| compound | symmetry | case | functional | remark | result |
|---|---|---|---|---|---|
| rhombohedral elemental antimony | R-3m, No. 166 | at 1.5 GPa | GGA-PBEsol | - | minimum optical phonon frequency ω_min at the Γ point (imaginary modes negative) 80.63 cm⁻¹ |
| W3MoO12 | Amm2 | - | MS2 | doubtful: it includes the strain energy of another functional's geometry | enthalpy of formation -2.03 eV/atom |
| La2CoZrO6 | Fm-3m | - | GGA-PBE | not the ground state; doubtful | cell parameter a 8.088 Å; mean nearest-neighbor separation 2.174 Å |
| B2 TiCo | Pm-3m | - | WC | - | density of states within about 0.2 eV of the Fermi energy 0.984 states/eV per atom; average Fermi velocity 3.231 10⁵ m/s; spin polarization ratio near the Fermi energy 28.89 %; largest single-site spin moment (m_max) 0.865 μB |
| Hf3ZrO8 | C2/m | - | LAK | - | calculated direct band gap 4.283 eV |
| CSnO4 | C2 | - | HSE06 hybrid DFT | - | calculated band gap 2.77 eV |
| cubic titanium(IV) carbide | - | - | vdW-DF-cx | without LO-TO splitting | highest phonon wavenumber at q = 0 (without LO–TO splitting) 538 cm⁻¹ |
| hexagonal Ga2InSb3 | P63mc, No. 186 | - | PBE+D3(BJ) | - | volume per atom 31.3 Å^3/atom |
| cubic Al2Sc | Fd-3m, No. 227 | with the lattice vectors of YAl2 | PET-OMat-S (machine-learned potential) | - | K_0 58 GPa |
| Bi3SbS3Te3 | R3m | - | DFT-LDA | - | volume per atom 28.2 Å^3/atom |
| hexagonal N2VW | P63/mmc, No. 194 | uniaxial strain ∥ [11-20]: +3.6% | MACE-MPA-0 (machine-learned potential) | - | strain energy 15.52 meV per atom; σ_uniaxial (tensile > 0) 14.07 GPa |
| SbScSeTe2 | - | 2D slab, uniaxial strain ε_xx = +1%, x ∥ shortest lattice vector | HSE06 hybrid DFT | doubtful: the k-points may have missed a band edge, or a crossing of bands | calculated band gap 1.25 eV |
| trigonal AsGa2Sb | P3m1, No. 156 | - | PET-OMat-S (machine-learned potential) | - | minimum optical phonon frequency ω_min at the Γ point (imaginary modes negative) 45.05 cm⁻¹ |
| hexagonal Sn2V | P6422, No. 181 | uniaxial strain ∥ [0001]: +3.6%, transverse dimensions constant | GGA-PBE | - | density of states within about 0.2 eV of the Fermi energy 0.587 states/eV per atom; spin polarization ratio near the Fermi energy 11.87 %; largest single-site spin moment (m_max) 0.861 μB |
| cubic In3N4Zr | Pm-3m, No. 221 | - | DFT-LDA | - | K_0 184 GPa |
| Ti2IrPdSi4 | Pm | +3% biaxial strain in the (001) plane | GGA-PBE | - | volume per atom 15.0 Å^3/atom |
| trigonal Al2SSe | P-3m1, No. 164 | - | HSE06@PBE | - | calculated band gap 1.96 eV |
| rock-salt LiCl | Fm-3m | +3% biaxial strain in the (111) plane | GGA-PBEsol | - | strain energy 6.065 meV per atom; mean in-plane normal stress in the tension-positive convention 2.049 GPa |
| orthorhombic CuMg2O3 | Immm, No. 71 | - | RPBE+D3 | doubtful: it includes the strain energy of another functional's geometry | enthalpy of formation -1.87 eV/atom |
| monoclinic Mo2NbW2 | Cm, No. 8 | (001) in-plane biaxial strain of +1.2% | r2SCAN meta-GGA | - | density of states within about 0.2 eV of the Fermi energy 0.437 states/eV per atom; strain energy 5.591 meV per atom; mean in-plane normal stress in the tension-positive convention 4.790 GPa |
| In3GaTeSe3 | P3m1 | +2.25% shear strain between [11-20] and [1-100] | PBE+D3(BJ) | doubtful: the gap is so narrow that the bands may be crossed or inverted | calculated band gap 0.05 eV |
| trigonal MoSSe3Sn | P3m1, No. 156 | - | HSE06 hybrid DFT | - | calculated band gap 0.00 eV |
| cubic spinel MgO4V2 | - | - | SevenNet-l3i5 (machine-learned potential) | not the ground state | E − E(Imma) -63.29 meV per atom |
| orthorhombic AsGaIn2P2 | Imm2, No. 44 | (001) in-plane biaxial strain of +1.5% | HSE06@PBE | - | calculated band gap 0.74 eV |